Calculated properties

Hg4Se3S (space group P-43m, No. 215) by DFT-LDA → mixing energy relative to HgS and HgSe in the F-43m structure 3.304 meV per atom
Hg2SeS (space group P-4m2, No. 115) by DFT-LDA → mixing energy relative to HgS and HgSe in the F-43m structure 4.365 meV per atom